Computed values

HfSiO$_4$ (amorphous), reaction Si-O + NH3 → Si-NH2 + H-O of one molecule with one Si-O bond, attack at the Si of one SiO4 unit, 1.62 Å bond taken as typical, leaving O shared by 2 Si with a bridging angle of 133° | r2SCAN+rVV10 (remark: this method missed its lab check on reaction energies; a learned potential made the glass; other bonds change too; the search is unsure in glasses with a metal; the search may have missed a lower form) | change in Gibbs free energy on reaction at 1 bar per gaseous species and 25 °C 0.01 eV | change in Gibbs free energy on reaction at 1 bar per gaseous species and 400 °C 0.67 eV | change in Gibbs free energy on reaction at 1 bar per gaseous species and 900 °C 1.51 eV
Si$_2$N$_2$O (amorphous), reaction Si-N + HCl → Si-Cl + H-N of one molecule with one Si-N bond, single representative site, d(Si–N) = 1.76 Å, attacked Si coordination: 1 O + 3 N, leaving N coordination: 3 Si, ∠Si–N–Si = 134° and 139° to the breaking bond | r2SCAN+rVV10 (remark: this method missed its lab check on reaction energies; a learned potential made the glass) | change in Gibbs free energy on reaction at 1 bar per gaseous species and 25 °C 1.98 eV | change in Gibbs free energy on reaction at 1 bar per gaseous species and 400 °C 2.60 eV | change in Gibbs free energy on reaction at 1 bar per gaseous species and 900 °C 3.39 eV
Hf$_2$Si$_2$O$_5$N$_2$ (amorphous), reaction Hf-O + HCl → Hf-Cl + H-O of one molecule with one Hf-O bond, cleavage of one 2.04 Å bond selected for a low-lying TS, attacked Hf coordinated to 2 N and 3 O, departing O to 3 Hf at 100° and 143° relative to the cleaved bond | r2SCAN+rVV10 (remark: this method missed its lab check on reaction energies; a learned potential made the glass; the search is unsure in glasses with a metal; the molecule splits at another bond first; the attacked bond doesn't fully break) | change in Gibbs free energy on reaction at 1 bar per gaseous species and 25 °C -0.59 eV | change in Gibbs free energy on reaction at 1 bar per gaseous species and 400 °C -0.04 eV | change in Gibbs free energy on reaction at 1 bar per gaseous species and 900 °C 0.66 eV
GeSe$_2$ (amorphous), reaction Ge-Se + H2O → Ge-OH + H-Se of one molecule with one Ge-Se bond, attack at the Ge of one GeSe4 unit, 2.36 Å bond taken as typical, leaving Se shared by 2 Ge with a bridging angle of 95° | r2SCAN+rVV10 (remark: this method missed its lab check on reaction energies; a learned potential made the glass; other bonds change too) | change in Gibbs free energy on reaction at 1 bar per gaseous species and 25 °C 0.72 eV | change in Gibbs free energy on reaction at 1 bar per gaseous species and 400 °C 1.26 eV | change in Gibbs free energy on reaction at 1 bar per gaseous species and 900 °C 1.91 eV